r²SCAN+rVV10 predicts that a surface N atom (bonded to 3 Si; 2.4 Å below the surface's top heavy atom; one of 12 alike) of (10-10) face of beta-Si3N4 bearing 4.5 NH2 and 4.5 NH species per square nanometre has a distance from N to its nearest bonded Si neighbour of 1.73 Å and a longest N-Si bond distance of 1.74 Å.